[hybrid DFT (HSE06)] Mg4TeSe2S (P-4m2): computed energy gap = 2.82 eV
[DFT (r2SCAN)] Ge1 Se1 Th1 (No. 139): ΔE_f = -1.45 eV atom⁻¹